GGA-PBEsol predicts that ordered Zr<sub>0.5</sub>Ti<sub>0.5</sub>GeSi [F222] has a calculated bandgap energy of 0.00 eV.
r²SCAN gives Sc<sub>2</sub>Se<sub>2</sub>Te [R-3m] a calculated bandgap energy of 1.35 eV.
LDA gives the (010) surface of ordered K<sub>0.6</sub>Na<sub>0.4</sub>Cl [Immm] (12.1 Å film) a calculated bandgap energy of 4.77 eV.
When bulk ZnS (phase not stated) is measured, the band gap is 3.67 eV. LDA gives the (11-20) surface of 15R-ZnS [R3m] (3.8 Å film) a calculated bandgap energy of 3.02 eV.